DFT results

compound & symmetry & theory & result \\
\hline
K2HgSiSe4 & I-42m & vdW-DF2 & Debye temperature from elastic constants 158.1 K \\
MgNbIrZn & No. 216 & r²SCAN+rVV10 & volume per atom 15.6 Å³ per atom \\